MgZnSe2 (space group P-4m2), P at the Zn position, ordered alloy
functional: r²SCAN+rVV10
N_unpaired (q = +3): 0.0
N_unpaired (q = +2): 1
N_unpaired (q = +1): 0.0
N_unpaired (q = 0): 1
N_unpaired (q = -1): 0.0
N_unpaired (q = -2): 1

fluorite CaF2, Br at the F position
functional: DFT (r2SCAN)
N_unpaired (q = +2): 0.0
N_unpaired (q = +1): 1
N_unpaired (q = 0): 0.0
N_unpaired (q = -1): 1
Br local moment for q = +1 (PAW sphere): 0.50 Bohr magnetons
Br local moment for q = -1 (PAW sphere): 0.00 Bohr magnetons

InN, Pd at the In position
functional: DFT (r2SCAN)
remark: the spin is unsure
N_unpaired (q = +1): 2
N_unpaired (q = 0): 3
Pd local moment for q = +1 (PAW sphere): 0.85 Bohr magnetons
Pd local moment for q = 0 (PAW sphere): 1.34 Bohr magnetons

wurtzite BeO (space group P63mc), Pt in an interstitial position
functional: DFT (r2SCAN)
remark: the spin is unsure; a lower state may be missing
N_unpaired (q = -4): 0.0
Pt local moment for q = +3 (PAW sphere): 0.56 Bohr magnetons
Pt local moment for q = +1 (PAW sphere): 0.62 Bohr magnetons

Mg3CdTe4 (space group P-43m), Cl at the Te position, ordered alloy
functional: r²SCAN+rVV10
N_unpaired (q = +1): 0.0
N_unpaired (q = 0): 1
N_unpaired (q = -1): 0.0

GaAl7N8 (space group Cm), C at the Al position, ordered alloy, Wyckoff position 4b, coordinated by 4 N at an average distance of 1.89 Å
functional: DFT (r2SCAN)
N_unpaired (q = -2): 1
N_unpaired (q = -3): 0.0

In3AlAs4 (space group P-43m), Mn on Al's site, an ordered alloy
functional: r²SCAN+rVV10
N_unpaired (q = 0): 4
N_unpaired (q = -1): 5
Mn local moment for q = 0 (PAW sphere): 3.97 Bohr magnetons
Mn local moment for q = -1 (PAW sphere): 4.25 Bohr magnetons

ZrSiO4 (space group I41/amd), Cd at the Zr position
functional: DFT (r2SCAN)
N_unpaired (q = 0): 0.0
N_unpaired (q = -1): 1
N_unpaired (q = -2): 0.0

Si2CN4 (space group Aea2), vanadium at the C position
functional: DFT (r2SCAN)
N_unpaired (q = +2): 1
N_unpaired (q = +1): 0.0
N_unpaired (q = 0): 1
N_unpaired (q = -2): 1
N_unpaired (q = -3): 0.0
V local moment for q = +2 (PAW sphere): -0.21 Bohr magnetons

polar orthorhombic ZrO2, Cl in an interstitial position
functional: DFT (r2SCAN)
remark: the spin is unsure; a lower state may be missing
N_unpaired (q = -4): 1
Cl local moment for q = -4 (PAW sphere): 0.00 Bohr magnetons

rhombohedral BaTiO3 (space group R3m), interstitial Pd
functional: DFT (r2SCAN)
remark: the spin is unsure; a lower state may be missing
N_unpaired (q = +4): 2
N_unpaired (q = +3): 1
N_unpaired (q = +2): 0.0
N_unpaired (q = +1): 1
N_unpaired (q = 0): 0.0
Pd local moment for q = +4 (PAW sphere): 0.37 Bohr magnetons

InAl7N8 (space group Cm), Re at the In position, ordered alloy
functional: DFT (r2SCAN)
remark: the spin is unsure
N_unpaired (q = +4): 0.0
N_unpaired (q = +3): 1
N_unpaired (q = +2): 2
N_unpaired (q = +1): 1
N_unpaired (q = 0): 0.0
Re local moment for q = +3 (PAW sphere): 0.74 Bohr magnetons

Zn4SeS3 (space group P-43m), W at the Zn position, ordered alloy
functional: DFT (r2SCAN)
remark: the spin is unsure
N_unpaired (q = +2): 2
N_unpaired (q = 0): 0.0
W local moment for q = +2 (PAW sphere): 1.57 Bohr magnetons

t-HfO2, Rh at the Hf position
functional: DFT (r2SCAN)
remark: the spin is unsure
N_unpaired (q = -3): 0.0
Rh local moment for q = +4 (PAW sphere): 1.52 Bohr magnetons
Rh local moment for q = +3 (PAW sphere): 1.19 Bohr magnetons
Rh local moment for q = +1 (PAW sphere): 1.21 Bohr magnetons
Rh local moment for q = 0 (PAW sphere): 0.73 Bohr magnetons
Rh local moment for q = -2 (PAW sphere): 2.43 Bohr magnetons

Al7BN8 (space group Cm), Ba at the Al position, ordered alloy, Wyckoff position 4b, coordinated by 4 N at an average distance of 1.90 Å
functional: DFT (r2SCAN)
remark: the spin is unsure
N_unpaired (q = +2): 1
Ba local moment for q = +2 (PAW sphere): 0.01 Bohr magnetons

Al8SbAs7 (space group F-43m), O in an interstitial position, ordered alloy
functional: DFT (r2SCAN)
remark: the spin is unsure; a lower state may be missing
N_unpaired (q = +1): 1
N_unpaired (q = -1): 1
N_unpaired (q = -2): 0.0
O local moment for q = +1 (PAW sphere): 0.01 Bohr magnetons
O local moment for q = -1 (PAW sphere): 0.00 Bohr magnetons

cubic Y2O3 (space group Ia-3), Mn in an interstitial position
functional: DFT (r2SCAN)
remark: a lower state may be missing
N_unpaired (q = +4): 3
N_unpaired (q = +3): 4
N_unpaired (q = +2): 5
N_unpaired (q = +1): 4
N_unpaired (q = 0): 3
N_unpaired (q = -1): 2

Pb2ZrTiO6 (space group R3m), Pd at the Ti position
functional: DFT (r2SCAN)
remark: the spin is unsure
N_unpaired (q = 0): 0.0
N_unpaired (q = -1): 1
N_unpaired (q = -2): 2
N_unpaired (q = -4): 0.0
Pd local moment for q = -1 (PAW sphere): 0.63 Bohr magnetons
Pd local moment for q = -2 (PAW sphere): 1.36 Bohr magnetons

cadmoselite (CdSe), Rh at the Cd position
functional: r²SCAN+rVV10
remark: the spin is unsure
N_unpaired (q = +2): 1
N_unpaired (q = +1): 2
N_unpaired (q = 0): 3
Rh local moment for q = +2 (PAW sphere): 0.59 Bohr magnetons
Rh local moment for q = +1 (PAW sphere): 1.23 Bohr magnetons
Rh local moment for q = 0 (PAW sphere): 1.88 Bohr magnetons

trigonal Te (space group P3121), Co in an interstitial position
functional: r²SCAN+rVV10
remark: a lower state may be missing
N_unpaired (q = +1): 2
N_unpaired (q = 0): 1
Co local moment for q = +1 (PAW sphere): 1.72 Bohr magnetons
Co local moment for q = 0 (PAW sphere): 1.22 Bohr magnetons

cubic SrTiO3 (space group Pm-3m), Mo on Sr's site
functional: DFT (r2SCAN)
remark: the spin is unsure
N_unpaired (q = +1): 3

Ga3AlP4 (space group P-43m), Au at the Ga position, ordered alloy
functional: DFT (r2SCAN)
remark: the spin is unsure
N_unpaired (q = -1): 1
N_unpaired (q = -2): 0.0
Au local moment for q = -1 (PAW sphere): 0.19 Bohr magnetons

zeta-Nb2O5, Ir at the Nb position
functional: DFT (r2SCAN)
remark: the spin is unsure
N_unpaired (q = +4): 0.0
N_unpaired (q = +3): 1
N_unpaired (q = +2): 2
N_unpaired (q = +1): 3
N_unpaired (q = 0): 2
N_unpaired (q = -1): 1

rhombohedral YOF (space group R-3m), Pt in an interstitial position
functional: DFT (r2SCAN)
remark: the spin is unsure; a lower state may be missing
N_unpaired (q = +4): 0.0
N_unpaired (q = +3): 1
N_unpaired (q = +2): 0.0
N_unpaired (q = 0): 0.0
Pt local moment for q = +3 (PAW sphere): 0.51 Bohr magnetons